When Co replacing Ni at the (011) twin boundary in NiSi with the MnP structure (Ni substitutional site, 3.1 Å off the boundary plane, 1 solute/0.66 nm²) is calculated with r2SCAN (remark: not checked against measurements), the solute binding energy relative to a substitutional site in bulk NiSi, negative if bound is 0.00 eV.